DFT results

With LDA, we obtain for MoZrSe₄ (P-6m2) (-2% equibiaxial strain in (0001)) a strain energy per atom of 10.71 meV atom⁻¹ and an average in-plane normal stress (+ tensile, − compressive) of -4.058 GPa.
With PBE, we obtain for La2SO6 (C2/c) (-0.8% biaxial strain in the (010) plane) a strain energy per atom of 1.005 meV atom⁻¹ and an average in-plane normal stress (+ tensile, − compressive) of -1.220 GPa.